Simulation summary

Ru(CH3C(O)CC(CH3)O) adsorbed on Ru/Si-terminated CsCl-type RuSi(110) by optB88-vdW//rev-vdW-DF2 (remark: the same calculation in rev-vdW-DF2 missed its lab check) => formation energy (against Ru(s), CH4(g), H2O(g) and H2(g)) 5.84 eV
CCCH2CH2CCHCHCH2 ring adsorbed on Rh(211) by r2SCAN+rVV10//rev-vdW-DF2 (remark: the same calculation in rev-vdW-DF2 missed its lab check; the slab's lower magnetic state isn't used) => formation energy (against CH4(g) and H2(g)) 7.62 eV
interstitial N2 in amorphous In-Zn-O (In:Zn = 5:1), E_F at the conduction band minimum, N2 gas reservoir, average for sites adjoining voids by HSE06 hybrid DFT (remark: a learned potential made the glass; not checked against measurements; without dispersion) => formation energy (charge 0) 1.34 eV
Si vacancy near the SiO2/4H-SiC interface, with SiO2 on both polar faces, 1.3 Å into the 4H-SiC from interface 2, the C face, (000-1), of 4H-SiC against SiO2, at a site bonded to 4 C, Fermi level at the VBM of 4H-SiC, against Si by HSE06 hybrid DFT (remark: one site in one model; the defect moves or rebonds away from this site; not checked against measurements) => formation energy (charge +2) 0.04 eV, formation energy (charge +1) 1.23 eV, formation energy (charge 0) 3.85 eV, formation energy (charge -1) 6.33 eV, formation energy (charge -2) 9.82 eV
AlH2Cp adsorbed on Al/Co-terminated CoAl(110) by RPBE//rev-vdW-DF2 (remark: the same calculation in rev-vdW-DF2 missed its lab check) => formation energy (against AlH2Cp(g)) -2.29 eV, formation energy (against Al(s), CH4(g) and H2(g)) 4.87 eV
Ti(CH3C(CH2)CH3)I3 adsorbed on Al-terminated Al3Ti(110) by optB88-vdW//rev-vdW-DF2 (remark: the same calculation in rev-vdW-DF2 missed its lab check; some starts fell apart, so it may be short-lived) => formation energy (against Ti(s), CH4(g), HI(g) and H2(g)) -2.77 eV
SiClI2 adsorbed on C49 TiSi2(021) with Si termination (a < c < b setting) by r2SCAN+rVV10//rev-vdW-DF2 (remark: the same calculation in rev-vdW-DF2 missed its lab check; the surface itself rearranges; an adsorbate has partly split) => formation energy (against HCl(g), SiH4(g), HI(g) and H2(g)) -3.49 eV
O-vacancy defect in an a-In-Ga-O film composition of In:Ga = 1:1 (atomic), average over 4 sites with 2 In + 1 Ga around the O site, E_F at the CBM, relative to ½O2 by HSE06 hybrid DFT (remark: a learned potential made the glass; not checked against measurements; some of its traps are shallow in r2SCAN, and may ionise in a larger cell) => formation energy (charge 0) 3.10 eV
CH2CCH adsorbed on Ru(0001) by RPBE//rev-vdW-DF2 (remark: the same calculation in rev-vdW-DF2 missed its lab check) => formation energy (against CH4(g) and H2(g)) 3.41 eV
Co(CO) adsorbed on Si-terminated CoSi2(111) precovered with 8.1 O per nm², 1.12 nm² cell by optB88-vdW//rev-vdW-DF2 (remark: the same calculation in rev-vdW-DF2 missed its lab check on clean surfaces; the surface itself rearranges; the layer rearranges into a lower form than its reference; an adsorbed state may be short-lived; the layer has a lower arrangement that the search missed; the search may have missed a lower arrangement of the layer; may include a further rebuilding of the surface) => formation energy (against Co(s), CH4(g), H2O(g) and H2(g)) 1.00 eV, change in adsorption energy from the clean surface (positive if weaker) 0.56 eV
O-site F in amorphous Ga-Zn mixed oxide ([Ga]:[Zn] = 1:1), O site originally coordinated by Ga (1.83 Å) and three Zn (1.97, 2.07, 2.31 Å), E_F at the CBM, referenced to ½F2 and ½O2 by DD-PBE0 (remark: a learned potential made the glass; not checked against measurements; one site in one model) => formation energy (charge +1) 0.25 eV, formation energy (charge -1) 0.00 eV
Al(CH3)2Cl2 on the Al/Sc-terminated (111) surface of Al3Sc by r2SCAN+rVV10//rev-vdW-DF2 (remark: the same calculation in rev-vdW-DF2 missed its lab check; some starts fell apart, so it may be short-lived) => formation energy (against Al(s), CH4(g), HCl(g) and H2(g)) -2.66 eV